Q: What does DFT (r2SCAN) give for ordered Be-for-Ga substitution (1 per 8 Ga sites) in GaAs (gallium arsenide) (F-43m, #216) (charge-neutral Ga7BeAs8 cell with F-43m symmetry, sheared on the (111) plane in the [11-2] direction, remaining stresses relaxed to zero)?
A: The deformation energy (42% strain in shear) is 272.6 meV/atom and the deformation energy (45.5% strain in shear) is 306.2 meV/atom.